{"formula": "In3Se2S2", "sg": "R3m", "case": "point defect V_In⁰ (site 2 of 4), 28 atoms/cell", "xc": "DFT-r2SCAN", "average nearest-neighbor outward relaxation at the defect site [Å]": -0.046, "maximum host-atom displacement [Å]": 0.258}
{"formula": "ordered AlP0.5As0.25Sb0.25", "sg": "Amm2", "case": "point defect V_Al⁰ (next to 2 P and 2 Sb), 32 atoms/cell", "xc": "DFT-r2SCAN", "average nearest-neighbor outward relaxation at the defect site [Å]": -0.217, "maximum host-atom displacement [Å]": 0.499}